near-interface oxygen vacancy in the a-Al2O3/ZnO(11-20) stack, ZnO side of interface 1, depth 3.8 Å, 4 Zn first neighbours by HSE06 (remark: one site in one model; this method missed its lab check) -> one third of the trace of the 67Zn hyperfine tensor A, atom with the most spin, charge state +1 83.4 MHz